At the r2SCAN+rVV10 level, ZrTeSeS [No. 11] (calculated at 600 K) shows a frequency ω at which the normalized cumulative κL of 100 nm grains reaches 50% of 50 cm⁻¹ and a frequency ω at which the normalized cumulative κL of 100 nm grains reaches 90% of 114 cm⁻¹.